First-principles data

r²SCAN predicts that Ti₅Sb (space group C2/m) (remark: the magnetic order is undecided) has a maximum on-site magnetic moment of 0.94 μ_B, a magnetic polarization J of 0.40 T, a Fermi-level spin polarization magnitude of 19 % and a magnetic energy difference ΔE = E_other − E_FM (lowest-energy other order) of -1 meV per magnetic atom.
r²SCAN predicts that Mn₂Sn₃O₈ (space group C2/m) has a maximum on-site magnetic moment of 4.09 μ_B, a magnetic polarization J of 0.00 T and a magnetic energy difference ΔE = E_other − E_FM (lowest-energy other order) of -3 meV per magnetic atom.
r²SCAN gives PbMn₂F₆ (space group P-31m) a maximum on-site magnetic moment of 4.24 μ_B, a magnetic polarization J of 0.00 T and a magnetic energy difference ΔE = E_other − E_FM (lowest-energy other order) of -1 meV per magnetic atom.
r²SCAN predicts that Li₃AgF₆ (space group R3) (remark: the magnetic order is undecided) has a maximum on-site magnetic moment of 0.96 μ_B, a magnetic polarization J of 0.22 T and a magnetic energy difference ΔE = E_other − E_FM (lowest-energy other order) of 0.0 meV per magnetic atom.
r²SCAN predicts that HfWO₄ (space group P2/c) has a maximum on-site magnetic moment of 0.71 μ_B, a magnetic polarization J of 0.00 T and a magnetic energy difference ΔE = E_other − E_FM (lowest-energy other order) of -14 meV per magnetic atom.
r²SCAN gives Cr₂TiS₄ (space group C2/m) (remark: the magnetic order is undecided) a maximum on-site magnetic moment of 2.97 μ_B, a magnetic polarization J of 0.75 T, a Fermi-level spin polarization magnitude of 16 % and a magnetic energy difference ΔE = E_other − E_FM (lowest-energy other order) of 1 meV per magnetic atom.
r²SCAN gives La3ZnO6 (space group Cmc21) a maximum on-site magnetic moment of 0.46 μ_B, a magnetic polarization J of 0.07 T, a Fermi-level spin polarization magnitude of 96 % and a magnetic energy difference ΔE = E_other − E_FM (lowest-energy other order) of 4 meV per magnetic atom.
r²SCAN gives Sc3As2 (space group Pnma) (remark: the magnetic order is undecided) a maximum on-site magnetic moment of 0.17 μ_B, a magnetic polarization J of 0.09 T, a Fermi-level spin polarization magnitude of 4 % and a magnetic energy difference ΔE = E_other − E_FM (lowest-energy other order) of 3 meV per magnetic atom.
r²SCAN+rVV10 gives FePt₅ (space group Cmmm) a maximum on-site magnetic moment of 3.55 μ_B, a magnetic polarization J of 0.69 T, a Fermi-level spin polarization magnitude of 12 % and a magnetic energy difference ΔE = E_other − E_FM (lowest-energy other order) of 18 meV per magnetic atom.
r²SCAN predicts that V₈Ga (space group I4/mmm) has a maximum on-site magnetic moment of 0.80 μ_B, a magnetic polarization J of 0.00 T, a Fermi-level spin polarization magnitude of 0.00 % and a magnetic energy difference ΔE = E_other − E_FM (lowest-energy other order) of -11 meV per magnetic atom.
r²SCAN+rVV10 predicts that LiNiSbO4 (space group P4122) has a maximum on-site magnetic moment of 1.64 μ_B, a magnetic polarization J of 0.00 T and a magnetic energy difference ΔE = E_other − E_FM (lowest-energy other order) of -4 meV per magnetic atom.
r²SCAN predicts that La₃Si₂ (space group P4/mbm) (remark: the magnetic order is undecided) has a maximum on-site magnetic moment of 0.12 μ_B, a magnetic polarization J of 0.06 T, a Fermi-level spin polarization magnitude of 33 % and a magnetic energy difference ΔE = E_other − E_FM (lowest-energy other order) of 4 meV per magnetic atom.